Calculated properties

NiCu₃(112̄0) surface in P6̄m2, hexagonal, 6.2 Å film | PBEsol | ⟨dNN⟩ 2.409 Å | z_max − z_min of the slab's atomic positions 4.890 Å | minimum nearest-neighbour distance 2.313 Å